acac* → CH$_3$C(O)CHC(CH$_2$)O* + H* on the Co(0001) surface, acac: acetylacetonate; optB88-vdW//rev-vdW-DF2 (remark: not checked against measurements); ΔE$_{rxn}$ (species adsorbed separately) 0.00 eV
rock salt AlN with Sc on 37.5% of the cation sites, stress-free, one quasi-random Al30Sc18N48 cell; LDA; cell length a 4.195 Å
WSi$_2$ in I4/mmm, #139, randomly placed interstitial C atoms, 3.2 for every 100 atomic sites of the perfect crystal; PBEsol (remark: the interstitials may not be on their most stable site); typical spacing from one carbon atom to the closest other carbon atom 4.01 Å; typical nearest-neighbor distance from C to W 2.04 Å; typical nearest-neighbor distance from C to Si 1.84 Å; typical spacing from one tungsten atom to the closest other tungsten atom 3.18 Å; typical nearest-neighbor distance from W to Si 2.58 Å; typical spacing from one silicon atom to the closest other silicon atom 2.59 Å
(100)-oriented NiSi$_2$ surface in Fm-3m, #225, outer planes as cut: Si2/Ni/Si2/Ni at depths of 0.0/1.4/2.7/4.1 Å; rev-vdW-DF2 (remark: not checked against measurements); E$_{vac}$ − E$_F$ 4.9 eV [expt.: NiSi2 (Fm-3m): work function 5.03 eV]
amorphous gallium zinc oxide with an atomic Ga:Zn ratio of 1:2, Ga atom (bonded to 4 O; 3.26 Å from the defect) at interstitial H (charge -1; as a hydroxyl; nearest metals Zn at 2.3 Å, Zn at 2.4 Å, Ga at 2.6 Å, Ga at 2.6 Å and Ga at 2.9 Å); HSE06 on r2SCAN geometries (remark: such values missed their lab check; a learned potential made the glass; metals trap two of the electrons, and in HSE06 such forms are almost never as stable as charge +1); gallium-71 quadrupolar coupling C_Q 8.8 MHz
C$_2$H$_4$ on the mixed nitrogen/titanium-terminated TiN (100) surface; rev-vdW-DF2; r(C–H) within the adsorbate 1.09 Å; adsorbate C–C bond length 1.35 Å
In-Ga-Zn oxide (amorphous, 1:3:2 metal atomic ratio), O atom (bonded to 2 Ga and 2 Zn; 3.81 Å from the defect) at an O vacancy (charge 0; the missing O was bonded to 2 In, 1 Ga and 1 Zn; nearest metals In at 1.8 Å, In at 1.9 Å, Ga at 2.2 Å, Zn at 2.5 Å and Ga at 3.6 Å); LAK on r2SCAN geometries (remark: such values missed their lab check; a learned potential made the glass); nuclear quadrupole coupling constant C_Q of ¹⁷O -2.68 MHz
bare tungsten(110), tetrakis(ethylmethylamido)hafnium adsorbed on a full inhibitor layer of (dimethylamino)trimethylsilane (bound by SiMe3(NMe2) → SiC5H14N* + ½ H2; 2.0 per nm²), less one molecule per cell,, 1.48 nm² surface unit cell, gas-phase pressure of 10 Pa; transition-state theory on rev-vdW-DF2//r2SCAN+rVV10 (remark: not checked against measurements; with estimated vibrations); log10 of the equilibrium site occupancy (fraction of sites) by the intact molecule at 250 °C, neglecting reactions -3.2
reduced-density amorphous InGaZnO$_4$ (ρ = 5.24 g cm⁻³), O atom (neighbours Ga at 1.83 Å (which has 4 O), Zn at 1.91 Å (3 O), In at 2.14 Å (6 O)), quenched structure 3, no defects, broadening of 1 eV, energy axis shifted so the ZnO peak matches experiment; r2SCAN with half a core hole (remark: such values missed their lab check; a learned potential made the glass); O K-edge onset energy (σ = 0.25 Mb) 532.35 eV; O K-edge absorption centroid position in the 528–548 eV window 538.83 eV; position of the 1st of 4 absorption peaks at the O K edge 534.5 eV; absorption peak position E$_{peak}$ at the O K edge (peak 2 of 4) 536.0 eV; hν at O K-edge XAS peak 3 of 4 539.3 eV; E$_{peak}$ (O K-edge XAS, peak 4 of 4) 541.6 eV
a shorted capacitor of polar (Pca21) Hf0.5Zr0.5O2 (001) between Mo(110) electrodes, 8 cation planes thick, ordered alloy, at -2% biaxial strain, bcc Mo strained to fit the film, abrupt single-domain model, polarization counted from cubic fluorite; r2SCAN+rVV10 (remark: not checked against measurements); out-of-plane electric field in the film (negative when opposite to the polarization) 0.5 MV/cm
β-Si3N4 in P63/m, interstitial O, net spin 1 μB at charge +1 and 0 μB at charge 0, in a metastable form at charge 0; DD-r2SCAN (remark: such values missed their lab check); E$_{em}$ for electron capture at q = +1 (vertical, if radiative) 4.43 eV; E$_{opt}$ (vertical), electron photoionization to the conduction band from charge 0 6.65 eV; vertical emission energy for radiative capture of a hole by the defect in charge state 0 0.30 eV; vertical optical transition energy for hole ionization at q = +1 2.52 eV
Ba-doped SrTiO$_3$ perovskite (1 Ba replacing Sr per 4 f.u.), (110)-oriented Pm film, misfit strain u$_m$ = +2%; LDA (remark: not checked against measurements; for one orientation of the dopants); computed band-gap energy 1.9 eV
gaseous MoHCl2, name: dichlorohydridomolybdenum; ωB97X-D3(BJ); harmonic normal-mode frequency no. 1 of 6 counted from the lowest 86 1/cm; harmonic normal-mode frequency no. 2 of 6 counted from the lowest 160 1/cm; harmonic normal-mode frequency no. 3 of 6 counted from the lowest 406 1/cm; harmonic normal-mode frequency no. 4 of 6 counted from the lowest 418 1/cm; harmonic normal-mode frequency no. 5 of 6 counted from the lowest 554 1/cm; harmonic normal-mode frequency no. 6 of 6 counted from the lowest 1951 1/cm
the aqueous cleavage of the Ge-O bond of GeH(GeH3)2-OH (a cluster model of germanium) by H2O2 (keeping its O-O bond), 3 further explicit waters, etchant at 1 mol/L, associative path; ωB97M-V/SMD//B3LYP-D4 (remark: this method missed its lab check; the change with temperature is unreliable); Δ‡G at 80 °C (greatest increase from the reactants or any preceding local minimum) 111.4 kJ mol⁻¹; lg(k/s⁻¹) per bond from Eyring theory at 80 °C and c(etchant) = 1 mol/L -3.6
rhodium thermal ALD on Rh(111), metal precursor dicarbonyl(cyclopentadienyl)rhodium(I), co-reactant N$_2$O, doses: 10 Pa for 2 s then 100 Pa for 10 s, with 5 s purges; a mean-field microkinetic model on rev-vdW-DF2 (worse than guessing on published processes) (remark: this model missed its lab check; the model has no sink for the precursor's carbon, so any that stays limits growth; self-limited growth, with solid C favoured; not yet steady); net GPC (Rh, 200 °C) 0.55 atoms/nm²
In-Ga-Zn oxide (amorphous, 2:1:1 metal atomic ratio), O atom (bonded to 1 In, 1 Ga and 1 Zn; 2.74 Å from the defect) (the lower in shift of 2 such) at an O vacancy (charge +2; the missing O was bonded to 1 In and 2 Ga; nearest metals In at 2.0 Å, Ga at 2.6 Å, Ga at 2.7 Å, Zn at 3.1 Å and Zn at 3.3 Å); r2SCAN (remark: not checked against measurements; a learned potential made the glass; without the cell's charged background, about 0.2 eV higher per unit of positive charge; with the core hole its sign may differ); initial-state O 1s core-level binding energy shift relative to the O average in the defect-free film 0.05 eV; initial-state oxygen 1s core-electron binding energy minus that of the same atom without the defect 0.39 eV
wurtzite ZnO doped with Mg (50% of all cation sites), with the dopants filling adjacent c-planes in sequence, fully relaxed Zn$_{24}$Mg$_{24}$O$_{48}$ supercell, single-domain; LDA (remark: not checked against measurements); e33 piezoelectric coefficient 1.60 C/m²; e31 piezoelectric coefficient -0.65 C/m²; e15 piezoelectric coefficient -0.48 C/m²; thin-film piezoelectric stress constant e31,f (clamped) -1.60 C/m²
P in place of one Si atom 1.9 Å below the Si-terminated PtSi(011) surface, axes b < a < c; RPBE on rescaled rev-vdW-DF2 geometries (remark: the same calculation in rev-vdW-DF2 missed its lab check on pure metals); substitution energy of P for Si (P referenced to gas-phase PH$_3$ minus 3/2 H$_2$, Si to solid Si) 0.95 eV; ΔE$_{seg}$ (this site minus the equivalent site at 5.1 Å depth) -0.17 eV
Si(100)-(2×1), with one OH and one H on each dimer, and every OH on the same side of the row, gain peak (mostly the antisymmetric deformation of CH3 bonded to Si) in the infrared difference spectrum (after less before, reacting groups only, field normal to the surface, 20 cm-1 line width) of the step O-H* + SiMe3(NMe2) → O-SiMe3* + HNMe2, 1.2 nm² cell; r2SCAN+rVV10 (remark: not checked against measurements; this method's intensities are noisy on Si and Ge, and weak ones by twofold or more; the product may have lower forms); per-cell gain in infrared absorption intensity, given as that of one equally tall line 4.8 km/mol
bare copper(111), reaction pyrrole → C4H4N* + H* (by C-H scission), 0.88 nm² surface unit cell, gas-phase pressure of 10 Pa; transition-state theory on rev-vdW-DF2//r2SCAN+rVV10 (remark: this method missed its lab check on sticking probabilities; with estimated vibrations); common logarithm of the forward reaction rate coefficient (per second, from the adsorbed state) at 250 °C 0.6
an isolated pair of neutral Ni and Au atoms, lowest electronic state found, relative to the separate atoms; scalar-relativistic Hartree-Fock (remark: not checked against measurements); pair potential V(r) at r = 1.4 Å 31.24 eV; pair potential V(r) at r = 1.5 Å 20.17 eV; pair potential V(r) at r = 1.6 Å 12.91 eV; pair potential V(r) at r = 1.8 Å 4.969 eV; pair potential V(r) at r = 2 Å 1.433 eV; pair potential V(r) at r = 2.2 Å -0.012 eV
polar o-phase HfO$_2$ with Si on 6.25% of cation sites, the dopants occupying neighbouring cation planes one after another, perpendicular to the Pca2_1 c axis, no external stress, supercell composition Hf$_{30}$Si$_2$O$_{64}$; r2SCAN; average clamped static dielectric constant 22.7; static dielectric tensor component ε$_{11}$ at fixed strain, with 1 along the long axis a 18.5; ε$_{22}$^S (static) 24.3; κ along the polar axis c (static, fixed strain) 25.4
Σ11 (113)[1-10] symmetric tilt grain boundary in CsCl-type RhAl; LAK + Landauer transport (remark: the same calculation in r2SCAN missed its lab check on pure metals' clean boundaries); resistance-area product 2.36 fΩ m²; R̄ 50.0 %; Landauer–Büttiker conductance per unit area 0.2122 ×10¹⁵ S/m²
the reactant complex of the gas-phase abstraction MoO2F2 + CH3 → MoO2F + CH3F, doublet; PW6B95-D3(BJ)//ωB97X-D3(BJ) (remark: not checked against measurements); enthalpy minus the summed enthalpies of the isolated reactants, all at 298 K -11.3 kJ mol⁻¹